Simulation summary

With GGA-PBEsol, we obtain for a neutral Ga vacancy (site 1 of 3) in Ga3Al4P6As in Cm (28-atom cell) (remark: doubtful: the moment doesn't fit the electron count, so bands are partly filled on this k-mesh) a net spin moment of the cell of 0.723 μB and a largest spin moment on one atom of 0.150 μB.
Calculations on a B atom occupying a Si lattice site (B_Si) in Li2O3Si in #36 (1 in 6) with GGA-PBEsol yield a net spin moment of the cell of 1 μB and a largest spin moment on one atom of 0.301 μB.